Simulation summary

According to r2SCAN with spin–orbit coupling, electrons as charge carriers in orthorhombic sodium silver arsenide Na2AgAs in Cmcm (remark: The undoped crystal's own electrons and holes change the coefficient by 10 μV/K or more up to 10¹⁸ per cm³ at 900 K, and the second set's often at heavier doping and lower temperature too. Those values hang on the gap, and on giving electrons and holes the same relaxation time. r2SCAN usually makes a gap too narrow. HSE06 gives these bands a gap of 1.22 eV) has a S (300 K, doping 1e+18 cm⁻³) of -442 μV/K, a S (300 K, doping 1e+19 cm⁻³) of -249 μV/K, a S (300 K, doping 1e+20 cm⁻³) of -97 μV/K and a S (300 K, doping 1e+21 cm⁻³) of -33 μV/K.